{"compound": "Si substituting for one W atom at a depth of 1.5 Å in W(100)", "method": "rev-vdW-DF2", "height of Si above the clean surface's top atoms [Å]": -1.54, "displacement of Si from the lattice site [Å]": 0.26, "distance from Si to the nearest W [Å]": 2.44, "Bader charge of Si [e]": -0.17, "largest displacement of a host atom [Å]": 0.56}